Simulation summary

HSE06 hybrid DFT predicts that a defect pair of substitutional lanthanum on the hafnium site and substitutional fluorine on the oxygen site in monoclinic HfO$_2$ (P2$_1$/c, no. 14) (charge +1, spin 1/2, on the O site with 3 Hf at a mean 2.08 Å, about C1 symmetry, nucleus: O with 1 O at 2.09 Å and 4 Hf at 2.21 to 2.46 Å, 2.09 Å from the atom with the most spin) has a principal ¹⁷O hyperfine value (smallest in size) of 0.37 MHz, a principal ¹⁷O hyperfine value (middle in size) of -0.60 MHz, a principal ¹⁷O hyperfine value (largest in size) of -221 MHz and a core-polarization part of the isotropic ¹⁷O hyperfine coupling of 63.2 MHz.
HSE06 ΔSCF on r²SCAN+rVV10 geometries predicts that a C atom (in C7H14HfN3; bonded to H, 2 C and Hf; one of 5 alike) of the adsorbed product of the step O-Hf(C5H5)(NMe2)2* + N2H4 → O-Hf(C5H5)(NMe2)(NHNH2)* + HNMe2 (earlier: HfCp(NMe2)3 binds at O-H and loses NMe2 as HNMe2) on (101) face of alpha-cristobalite SiO$_2$ carrying 4.9 hydroxyls per square nanometre as single silanols (at a coverage of 0.61/nm²) (remark: not checked against measurements; the product may have lower forms) has a core-level C 1s binding-energy shift (relative to C bonded to H, 2 C and Hf in gaseous HfCp(NMe2)3) of 0.59 eV.
LAK predicts that V_O in an W(110)/a-Al$_2$O$_3$/W(110) stack with 6.2 extra O atoms per nm² (in a-Al$_2$O$_3$, 5.7 Å from the outermost atomic plane of the electrode at interface 2, coordinated by 3 Al, 8.8×10¹³ cm⁻²) (remark: one site in one model) has a charge state at the electrode's Fermi level of 0.00 e.
LAK on r²SCAN geometries predicts that an O atom (bonded to 1 In and 2 Zn; 3.22 Å from the defect) at interstitial H (charge -1; as H on metal; nearest metals In at 1.9 Å, In at 1.9 Å, Ga at 3.2 Å, Ga at 3.3 Å and Ga at 3.3 Å) in amorphous indium gallium zinc oxide with an atomic ratio of In:Ga:Zn = 3:1:1 (remark: such values missed their lab check; a learned potential made the glass; usually not the lowest form at this charge) has a quadrupole coupling C_Q of ¹⁷O of 4.62 MHz.
dielectric-dependent r²SCAN hybrid on r²SCAN geometries gives Si interstitial at an a-type TED in SiC (P6$_3$mc, no. 186) (4H form, slip vector 1/3⟨11-20⟩ on (1$\bar{1}$00), line sense along [0001], best core structure found by energy, defect repeat distance along the line 10.1 Å) (remark: the same calculation in r2SCAN missed its lab check in Si; may not be converged with the cell's size; a better reconstructed core would probably bind less; may include the metastable core's own relaxation) a binding energy to the dislocation (positive if they attract, Fermi level at mid-gap, charge 0 at the core and +2 in the bulk) of 10.84 eV.
r2SCAN meta-GGA gives the Ni adatom on Ni/Si-terminated δ-Ni2Si(101) (bulk-terminated, minimum-surface-energy termination) (remark: not checked against measurements; may include the magnetism of the slab's underside; uses lower magnetic states in which it wasn't relaxed) an effective formation energy (against the bulk, stoichiometric crystal at 300 °C) of 0.64 eV.
harmonic transition-state theory on rev-vdW-DF2 gives the reaction NH3* + I* → NH2* + HI* on Al-terminated Ni2Al3(10-11) (remark: this method missed its lab check on barriers; the path's real top is probably higher; only an estimate, as no saddle converged) a log10 of the forward rate constant in s⁻¹ (200 °C, per site at unit coverages) of -6.1, a log10 of the forward rate constant in s⁻¹ (300 °C, per site at unit coverages) of -2.7, a log10 of the forward rate constant in s⁻¹ (400 °C, per site at unit coverages) of -0.2 and a log10 of the backward rate constant in s⁻¹ (300 °C, per site at unit coverages) of 7.7.
RPBE//r²SCAN+rVV10 predicts that the reaction SiH2Cl* → SiH2* + Cl* (decomposition of an adsorbed fragment; the group's Cl moves to a surface Ge atom that is three or more bonds from its site, and its Si atom bonds to a surface Ge atom that is two bonds from its site) at the two atoms of one dimer (Ge-SiH2Cl and Ge-Cl) on otherwise clean Si(001)-(2×1) with a Ge top layer (2.36 nm² slab cell) (remark: not checked against measurements; the reference surface relaxed to a lower form) has a reaction energy of 0.55 eV and a reaction energy (to the product, at the best site found) of 0.14 eV.
r2SCAN meta-GGA gives an H atom (of a hydroxyl; nearest O at 0.966 and 2.72 Å; its O has Zn at 2.07 Å (which has 3 O), In at 2.24 Å (6 O), Zn at 2.25 Å (5 O)) at interstitial H (charge -1; as a hydroxyl; nearest metals Zn at 2.6 Å, Zn at 2.7 Å, In at 2.7 Å, Ga at 3.0 Å and Zn at 3.2 Å) in amorphous indium gallium zinc oxide with an atomic ratio of In:Ga:Zn = 2:1:2 (remark: such values missed their lab check, which had only other elements; a learned potential made the glass; it may ionize in a larger cell; metals trap two of the electrons, and in HSE06 such forms are almost never as stable as charge +1; includes a lasting rearrangement of the glass) a quadrupole coupling C_Q of ²H of 0.306 MHz and a field-gradient asymmetry η of 0.04.
r²SCAN ΔSCF on HSE06 geometries predicts that an O atom (bonded to 1 Si at 1.62 Å and 2 Hf at 2.08 to 2.52 Å; 2.8 Å from the defect's centre; 0.2 Å into the monoclinic HfO2 from the interface) at an O vacancy (charge -1; spin moment 1 μB; 0.6 Å into the amorphous SiO2 from the interface) in a stack of layer of (001)-oriented m-HfO$_2$ with an amorphous SiO$_2$ underlayer (remark: atoms' shifts narrowly missed their lab check; one small model of the interface; the mean of any spin-split line) has a core-level O 1s binding-energy shift (relative to the same atom without the defect) of -0.46 eV.
r²SCAN ΔSCF on r²SCAN+rVV10 geometries gives a surface Cu atom (bonded to 9 Cu, and to W of the adsorbate; level with the adsorbate-free surface's top heavy atom; one of 2 alike) beside the adsorbed product of the step W(CO)6 → W(CO)5* + CO* on adsorbate-free Cu(111) (at a coverage of 1.14/nm²) (remark: its lab check passed, but had no case like this; the product may have lower forms) a core-level Cu 2p3/2 binding energy (from the Fermi level, calibrated to one measured line) of 932.75 eV, a core-level Cu 2p3/2 binding-energy shift (relative to the substrate's own line) of -0.05 eV, an initial-state part of the Cu 2p3/2 shift (relative to the substrate's own line) of -0.05 eV and a final-state (screening) part of the Cu 2p3/2 shift (relative to the substrate's own line) of 0.00 eV.
RPBE//r²SCAN+rVV10 predicts that the etch step (*N)(*O)2Si(NH2) + HCl(g) → (*N)(*O)SiCl(NH2) + *OH (HCl breaking the Si-O back bond) on Si$_2$N$_2$O (amorphous, surface groups per nm²: 1.7 NH$_2$, 3.4 OH, 3.4 NH) (at the Si atom initially bonded to two O (1.63, 1.64 Å) and two N (1.71, 1.72 Å), 1.63 Å bond cleaved, 1.18 nm² surface cell) (remark: r2SCAN+rVV10 missed its lab check on barriers; a higher saddle may lie on the way; its edge-sharing tetrahedra may be unusually reactive; one patch of a glass that a learned potential made; one site of one small amorphous model; the saddle covers only a later part of the step; the saddle covers only part of the step; the surface is metastable, as it has a lower form) has a reverse barrier of 0.31 eV.
r²SCAN on r²SCAN+rVV10 geometries predicts that an unsupported 6-cation-layer slab model of the rutile (P42/mnm) TiO$_2$ (110) surface (2×1 cell, bare, 2 In_Ti + 1 V_O per 38 Å² cell, dopants in the second cation layer) (remark: not checked against measurements) has a solution energy (taking up bixbyite In2O3 and giving off rutile TiO2) of 1.179 eV per In and a change on doping in the vacuum-level step (face near the dopants minus far face) of -0.34 eV.
BEEF-vdW on rev-vdW-DF2 geometries gives an ordered monolayer of the carboxylic acid C3H6O2 (R-COOH → RCOO* + ½ H2, R = ethyl) on bare Ir(111) substrate (5.24 × 10¹⁴ molecules/cm², 1 per cell) (remark: not checked against measurements) a work function of the uncoated surface of 5.72 eV.
ωB97X-D3(BJ) predicts that the gas-phase ligand-exchange reaction MoBr$_4$ + SiH$_3$N(CH$_3$)$_2$ → Mo(N(CH$_3$)$_2$)Br$_3$ + SiH$_3$Br has a Mo-N distance (new bond in the first product) of 1.85 Å, a Mo-N Mayer bond order (new bond in the first product) of 1.22, a Hirshfeld charge on the Mo in the first product of 0.53 e, a Si-Br distance (new bond in the second product) of 2.21 Å, a Si-Br Mayer bond order (new bond in the second product) of 1.13 and a Hirshfeld charge on the Si in the second product of 0.31 e.
r²SCAN on HSE06 geometries predicts that a defect pair of an interstitial hydrogen atom and a vacancy on the yttrium sublattice in cubic Y$_2$O$_3$ (Ia$\bar{3}$, no. 206) (charge -1, spin 1/2, on the Y site with 6 O at a mean 2.28 Å, about C1 symmetry, nucleus: O with 4 Y at 2.28 to 2.35 Å, 2.81 Å from the atom with the most spin) (remark: this charge is never the stable one) has a net spin on the atom (in its Voronoi cell) of 0.089 electrons.
DFT (PBEsol) predicts that the band of the bend of SiH bonded to three Si (8 modes per cell) at the reacting site before the step Si-H* + Hf(OMe)4 → Si-Hf(OMe)3* + MeOH on H–Si(100)(2×1) with one Si–H bond per dimer atom (lateral cell size 1.2 nm²) (remark: not checked against measurements; rough, from few k-points) has an infrared intensity (per cell, summed over both in-plane directions) of 2300 km/mol.
RPBE//rev-vdW-DF2 gives CH$_2$C* on Si/Ti-terminated Ti$_5$Si$_3$(0001) (remark: the same calculation in rev-vdW-DF2 missed its lab check; the program warned about an electronic state; an adsorbed atom has sunk below the surface) a formation energy (against CH4(g) and H2(g)) of 2.45 eV.
PBEsol on HSE06 geometries predicts that a defect pair of substitutional zinc on the aluminum site and substitutional carbon on the oxygen site in alpha-Al$_2$O$_3$ (R$\bar{3}$c, no. 167) (charge +2, spin 1/2, about C1 symmetry, nucleus: O with 1 C at 1.42 Å and 3 Al at 1.90 to 2.16 Å, 1.42 Å from the atom with the most spin) has an isotropic ¹⁷O hyperfine coupling a of -3.72 MHz, an axial ¹⁷O hyperfine coupling b (A∥ = a + 2b) of -13.6 MHz, a quadrupole coupling eQVzz/h of ¹⁷O of -7.33 MHz and a net spin on the atom (in its Voronoi cell) of 0.076 electrons.
HSE06 hybrid DFT predicts that substitutional rhodium on the magnesium site in MgO (Fm$\bar{3}$m, no. 225) (spin magnetic moments of 0 and 1 μB in charge states +1 and 0, respectively) (remark: such values missed their lab check) has a relaxation energy (charge +1, from the geometry of charge 0) of 1.57 eV, a Huang Rhys factor (charge +1, from the geometry of charge 0) of 22, an effective phonon energy (charge +1, along the +1/0 configuration coordinate) of 67 meV, a relaxation energy (charge 0, from the geometry of charge +1) of 1.69 eV, a Huang Rhys factor (charge 0, from the geometry of charge +1) of 24 and an effective phonon energy (charge 0, along the +1/0 configuration coordinate) of 66 meV.
r2SCAN meta-GGA predicts that an O atom (bonded to 2 In and 2 Ga; 3.56 Å from the defect) at an O vacancy (charge +2; the missing O was bonded to 1 In, 1 Ga and 1 Zn; nearest metals In at 2.1 Å, Ga at 2.4 Å, Zn at 2.7 Å, Ga at 3.6 Å and Ga at 3.7 Å) in a-InGaZnO$_4$ (cooling rate 3 K/ps) (remark: such values missed their lab check; a learned potential made the glass; includes a lasting rearrangement of the glass) has a quadrupole coupling C_Q of ¹⁷O of -2.90 MHz and a field-gradient asymmetry η of 0.53.
harmonic transition-state theory on r²SCAN+rVV10//rev-vdW-DF2 predicts that N$_2$H$_4$* → 2 NH$_2$* on C$_6$H$_6$-precovered Mo(110) (1.1 C$_6$H$_6$/nm²) (simulation cell of 1.75 nm² in the surface plane) (remark: the same calculation in rev-vdW-DF2 missed its lab check on clean surfaces' barriers) has a log10 of the forward rate constant in s⁻¹ (200 °C) of 8.6, a log10 of the forward rate constant in s⁻¹ (300 °C) of 9.5, a log10 of the forward rate constant in s⁻¹ (400 °C) of 10.1 and a log10 of the backward rate constant in s⁻¹ (300 °C, per site at unit coverages) of -16.7.
DFT-LDA gives bilayer MgCl$_2$ in antiparallel alignment as it slides from the AbC AcB to the AbC BaC configuration (stacking listed bottom to top, anions in uppercase) (remark: not checked against measurements) an energy of a shear domain wall (Frenkel-Kontorova model) of 0.403 eV/nm, an energy of a tensile domain wall (Frenkel-Kontorova model) of 0.649 eV/nm and a width of a tensile domain wall (Frenkel-Kontorova model) of 5.96 nm.
HSE06 hybrid DFT gives substitutional sulfur on the oxygen site in monoclinic ZrO$_2$ (P2$_1$/c, no. 14) (charge -1, spin 1/2, on the O site with 3 Zr at a mean 2.09 Å, about C1 symmetry, nucleus: Zr with 6 O at 2.15 to 2.29 Å and 1 S at 2.42 Å, with the most spin) a net spin on the atom (in its Voronoi cell) of 0.372 electrons, a net s spin on the atom (in its PAW sphere) of 0.027 electrons and a net d spin on the atom (in its PAW sphere) of 0.274 electrons.
r²SCAN + T-matrix and Boltzmann transport predicts that an interstitial iron atom in beta-Si$_3$N$_4$ (neutral defect with 2 unpaired electrons, concentration 1 × 10²⁰ cm⁻³, directionally averaged) (remark: this method missed its lab check; leaves out scattering by the defect's spin or reorientation; may not be converged in the phonon mesh; this method makes the pure crystal's conductivity far too high; rough, as an atom is too loosely held to be harmonic) has a lattice thermal conductivity at 300 K (free paths limited by boundaries to 20 nm) of 20.5 W/(m K), a lattice thermal conductivity at 300 K (free paths limited by boundaries to 100 nm) of 46.8 W/(m K) and a lattice thermal conductivity at 300 K (free paths limited by boundaries to 1000 nm) of 90.4 W/(m K).
ωB97X-D3(BJ) gives the pre-reaction complex of the gas-phase protolysis IrCl(CO)₃ + (CH₃)₂NNH₂ → Ir(CH₃N(CH₃)NH)(CO)₃ + HCl (singlet) a H-Cl distance (bond that the reaction forms) of 2.41 Å and a H-Cl Mayer bond order (bond that the reaction forms) of 0.07.
rev-vdW-DF2 predicts that the reaction CCCC(CF)O* → CCCC(C)O* + F* on Al/Cu-terminated θ-CuAl2(101) (remark: not checked against measurements; the surface itself rearranges) has a reaction energy (each species adsorbed separately) of -1.83 eV.
r²SCAN+rVV10 + harmonic transition-state theory on rescaled rev-vdW-DF2 geometries and vibrations gives outward diffusion of H at the Al-terminated Al3Ti(110) surface (the most weakly bound atom of an adsorbed layer of 10.0 H atoms/nm² (7 per cell), with the others left on the surface, from its most stable site 2.15 to 5 Å deep to that up to 2.15 Å deep, no tunneling) (remark: not checked against measurements) a log10 of the rate constant in s⁻¹ (200 °C) of 1.6, a log10 of the rate constant in s⁻¹ (300 °C) of 3.6 and a log10 of the rate constant in s⁻¹ (400 °C) of 5.0.
r²SCAN-D4//ωB97X-D3(BJ) gives the gas-phase abstraction CoH(PF3)4 + Cl → Co(PF3)4 + HCl (remark: the same calculation in ωB97M-V missed its lab check on transition metals' reaction enthalpies) a reaction enthalpy at 298 K of -130.3 kJ/mol.
r²SCAN ΔSCF predicts that an O atom (bonded to 2 W at 2.19 to 2.20 Å and 2 Hf at 2.23 to 2.25 Å; 2.6 Å from the defect's centre; 1.6 Å into the orthorhombic Hf0.5Zr0.5O2 from the electrode's outer plane that the polarization points away from) at an O vacancy (1.4 Å outside the electrode's outer plane that the polarization points away from) in a stack of orthorhombic-phase Hf$_{0.5}$Zr$_{0.5}$O$_2$ layer contacted on both sides by W(001), with oxygen added at 6.0 atoms nm⁻² (remark: atoms' shifts narrowly missed their lab check; one small model of the interface; the stack has a lower, rebuilt form; atoms move off their sites; the defect has rebonded away from its first site; the shift's zero is unsure by a few tenths of an eV) has a core-level O 1s binding-energy shift (relative to the mean line 3 to 5.5 Å from the metal in the orthorhombic Hf0.5Zr0.5O2 without the defect) of -0.30 eV.
r²SCAN on HSE06 geometries gives Li on Ga's site next to P on N's site in wurtzite GaN (P63mc) (charge -1, spin 1/2, about C3v symmetry, nucleus: Li with 3 N at 1.95 to 1.96 Å, 1 P at 2.37 Å and 3 Ga at 2.69 Å, part of the defect, 2.37 Å from the atom with the most spin) an isotropic ⁷Li hyperfine coupling a of -3.87 MHz, an axial ⁷Li hyperfine coupling b (A∥ = a + 2b) of 2.06 MHz, a quadrupole coupling eQVzz/h of ⁷Li of -0.38 MHz and a net spin on the atom (in its Voronoi cell) of 0.040 electrons.
PBEsol with a finer k-mesh on r²SCAN+rVV10 geometries gives a shorted metal-ferroelectric-metal structure of Pca2_1 Hf$_{0.5}$Zr$_{0.5}$O$_2$(001) with O-terminated RuO$_2$(100) as top and bottom electrodes (8 cation planes thick, ordered alloy, rutile RuO2 strained to fit the film, abrupt single-domain model, polarization counted from cubic fluorite, with 1 O added for each outermost cation at its top interface) (remark: not checked against measurements; an energy is sensitive to spin) an energy difference between the polarities (polarized up minus down) of -0.91 J/m².